DFT results

We ran HSE on HfVSn (I4/mmm) and found that its elastic stiffness coefficient c33 is 219.0 GPa, its elastic stiffness coefficient c44 is 70.97 GPa and its Hill-averaged Poisson ratio is 0.349.

When Mg2Al2Se3Te2 (P-3m1) is calculated with TASK, the CBM effective mass is 0.34 m_e.

When VFeO₃ (R3c) is calculated with HSE03 (remark: doubtful), the calculated bandgap is 1.24 eV.

We ran OFR2 on Mg₂YAg₃ (P4/mmm) and found that its formation enthalpy is -0.22 eV per atom.

When antimony monohydride (P2₁/m) is calculated with LDA+SOC, the atomic volume is 18.9 Å³ per atom.

When Pd3O4 (Cmmm) is calculated with HSE, the calculated bandgap is 0.00 eV.

We ran HSE12s on LiK₂AgO₂ (I4/mmm) and found that its calculated bandgap is 3.22 eV.

When ordered Cd₀.₆₂₅Hg₀.₃₇₅S (P3m1) is calculated with GGA-PBEsol, the elastic stiffness coefficient c33 is 93.95 GPa, the elastic stiffness coefficient c44 is 14.34 GPa, the Hill-averaged Poisson ratio is 0.374, the longitudinal sound velocity v_l (polycrystalline) is 3.750 km/s, the speed of sound (shear waves, polycrystal) is 1.683 km/s and the Debye temperature derived from elastic moduli is 193.4 K.

We ran HSEsol on TaNb2Au6Pb3 (Cmmm) and found that its atomic volume is 19.6 Å³ per atom.

We ran HSE on TiNiGa (P-62m) and found that its density of electronic states g(E) within roughly 0.4 eV on either side of the Fermi level is 0.380 states/eV per atom.

We ran GGA-PBEsol on zinc hexafluorosilicate (Fm-3m) (remark: without LO-TO splitting) and found that its maximum zone-center phonon frequency (no LO-TO splitting) is 719 1/cm.

We ran GGA-PBEsol on AuAsO₂ (P2₁/m) (+1.6% (001) biaxial strain, out-of-plane dimension fixed) (remark: without LO-TO splitting) and found that its maximum zone-center phonon frequency (no LO-TO splitting) is 634 1/cm.

We ran rVV10 on Al2SeSCl2 (P-1) and found that its compression modulus is 20 GPa.

When mercury(II) cyanamide (P2₁/c) (+2.4% strain along [001], no Poisson relaxation) is calculated with HSE, the calculated E_g^dir is 3.478 eV.

We ran GGA-PBEsol on RuCoPbO₆ (P312) (under 8 GPa pressure) (remark: doubtful; without LO-TO splitting) and found that its maximum zone-center phonon frequency (no LO-TO splitting) is 670 1/cm.

We ran r²SCAN on Ca₂AlNbO₆ (I4/m) and found that its formation enthalpy is -3.32 eV per atom.

We ran HISS on LuAlSi₂ (P-3m1) and found that its calculated bandgap is 0.00 eV.

We ran r2SCAN+rVV10 on MnWB₄ (Immm) and found that its density of electronic states g(E) within roughly 0.4 eV on either side of the Fermi level is 0.384 states/eV per atom, its spin polarisation of the electronic states near the Fermi level is 25.42 % and its highest spin moment of any atom is 3.448 μB.

We ran GGA-PBEsol on In₃Ga₂As₂Sb₃ (R3m) and found that its formation enthalpy is -0.13 eV per atom.

We ran HISS on CuZrSn (P6₃mc) and found that its calculated bandgap is 0.00 eV.

We ran GGA-PBEsol on GaAl₂PAs₂ (P3m1) (+2.4% (0001) biaxial strain) and found that its strain energy per atom is 12.51 meV per atom and its ⟨σ_∥⟩ (tension positive) is 3.755 GPa.

When nickel metasilicate (R-3) (-2.25% strain applied along the [0001] axis) is calculated with WC, the highest spin moment of any atom is 1.589 μB.

When ZnGa₂ZrN₄ (I-4) is calculated with GGA-PBEsol, the compression modulus is 169 GPa.

We ran HSE on LaTiRh₂Zn (I-4m2) and found that its atomic volume is 18.9 Å³ per atom.

When YRu₂P₂ (I4/mmm) (strained +1.12% in shear between [100] and [001]) is calculated with GGA-PBEsol, the density of electronic states g(E) within roughly 0.2 eV on either side of the Fermi level is 0.383 states/eV per atom, the strain energy per atom is 0.554 meV per atom and the shearing stress (τ) is 1.046 GPa.

We ran WC on RuPt (P4/mmm) and found that its density of electronic states g(E) within roughly 0.4 eV on either side of the Fermi level is 1.309 states/eV per atom.

We ran HSE on yttrium indium oxide (R3c) and found that its highest Γ-point phonon frequency of the simulation cell is 603.3 1/cm and its mixing enthalpy with respect to R-3c In₂O₃ and R-3c Y₂O₃ is 8.326 meV per atom.

We ran r²SCAN on CsSrInI₆ (P312) and found that its lattice constant a is 8.098 Å, its c-axis lattice parameter is 8.456 Å, its theoretical density is 3.793 g/cm3 and its avg. NN distance r_NN is 3.090 Å.

When ZrTiBSe (R3m) is calculated with HSE, the density of electronic states g(E) within roughly 0.2 eV on either side of the Fermi level is 0.368 states/eV per atom and the Fermi-surface average of v_F is 4.724 10⁵ m/s.

When ScMn₂Si₂ (I4/mmm) (with the lattice vectors of DyMn₂Si₂) is calculated with r²SCAN (remark: doubtful), the lowest zone-center optical phonon frequency (negative if imaginary) is 168.2 1/cm.

When BaSrCaFeO₅ (Imm2) is calculated with r²SCAN (remark: doubtful), the atomic volume is 14.1 Å³ per atom.

We ran GGA-PBEsol on FeCo2AlC (P4/mmm) (-2% biaxial strain in the (100) plane) and found that its lowest zone-center optical phonon frequency (negative if imaginary) is 177.1 1/cm.